formula; symmetry; case; experiment; functional; remark; result
NaCl-type strontium oxide; -; -; a = 5.13 Å (NaCl type (B1)), density 5.1 g/cm³ (rock-salt); r²SCAN; -; "lattice constant a 5.160 Å; density 5.010 g/cm³; mean distance to the nearest neighbour 2.580 Å; shortest distance from O to its first shell of neighbours 2.580 Å; longest distance from O to its first shell of neighbours 2.580 Å"
Te2Se; R3m; at 1.5 gigapascals; -; PET-MAD-S 1.6+D3(BJ) (machine-learned potential); -; volume 29 Å³ per atom
Hf3TiS8; R-3m; -; -; HSE; doubtful: it includes the strain energy of another functional's geometry; energy of mixing from TiS2 and HfS2 in the Fd-3m structure 8.231 meV/atom
La3AuGa2; P4/mmm; (001)-plane biaxial strain: -2.25%; -; HSE; without LO-TO splitting; highest zone-center phonon 135 cm⁻¹
Y2AlN3; Immm; (010)-plane biaxial strain: +0.8%; -; GGA-PBEsol; -; "energy relative to the unstrained cell 1.877 meV/atom; mean in-plane stress, positive in tension 2.945 GPa"
K2Rb2SeSO6; P3m1; -; -; r2SCAN+D3(BJ); -; highest zone-centre vibration of the computed cell 965.5 cm⁻¹
Pb2ZrTiO6; Cm; -4.5% biaxial strain in the (010) plane; -; r²SCAN; -; volume 13 Å³ per atom
MgLaNi2P2; P-3m1; -1% biaxial strain in the (11-20) plane; -; HSE; -; volume 16 Å³ per atom
wurtzite boron phosphide; -; uniaxial [11-20] strain of +1.6%, laterally clamped; unstrained BP (adamantine, F-43m): band gap 2.0 eV (300 K); CAM-B3LYP; -; calculated band gap 4.7 eV
BiSb3Se2Te4; R3m; -; -; rVV10; without LO-TO splitting; highest zone-center phonon 167 cm⁻¹
CoPt2Ni; P-1; -; -; LDA; -; "density of states within about 0.4 eV of the Fermi level 1.331 states/eV per atom; spin polarisation near the Fermi level -56.08 %; largest spin moment on one atom 1.804 μB"
Ti2GeN; P6_3/mmc; -; -; HSE; -; lowest optical phonon at the zone centre (negative if imaginary) 98.20 cm⁻¹
In3GaBi4; I-42m; -; -; r²SCAN; -; "density 7.044 g/cm³; mean distance to the nearest neighbour 2.824 Å; lattice constant a 6.656 Å; lattice constant c 13.30 Å; mean distance from the Bi site to its 4 nearest neighbours 2.883 Å"
YZr3; P-6m2; -; -; GGA-PBEsol; -; elastic Debye temperature 286.2 K
Cd4HgS4Te; Imm2; -; -; TASK; -; electron effective mass 0.17 electron masses
Ag2ZnSiS2Se2; C2; -; -; HSE; -; mean distance from Se to its 4 nearest neighbours 2.531 Å
Sn2TiS2Se4; P-3m1; -; -; r2SCAN+rVV10; -; "lattice constant a 3.703 Å; lattice constant c 18.22 Å; density 5.104 g/cm³; mean distance to the nearest neighbour 2.617 Å"
Pt2Ni2CuRu3; Fmmm; (001)-plane biaxial strain: +1%; -; GGA-PBEsol; without LO-TO splitting; highest zone-center phonon 263 cm⁻¹
In2Al2N3Sb; Pmm2; -; -; r²SCAN; -; lowest optical phonon at the zone centre (negative if imaginary) 43.69 cm⁻¹
tin dioxide (SnO2); C2/m; -; SnO2 (P42/mnm): band gap 3.5 eV (approximate); HSE; -; calculated smallest direct gap 3.641 eV
PdAg; Fd-3m; -; -; rSCAN; doubtful: it includes the strain energy of another functional's geometry; formation energy -0.1 eV per atom
SnGe2Si5; R3m; -; -; r²SCAN; -; volume 22 Å³ per atom
In3Al3NP5; P3m1; at 1.5 GPa; -; HISS; -; calculated smallest direct gap 0.680 eV
molybdenum monocarbide (MoC); Cmcm; at 12 gigapascals; MoC (NaCl type, Fm-3m) at ambient pressure: band gap 0 eV (a metal, no gap); vdW-DF2; -; calculated band gap 0.0 eV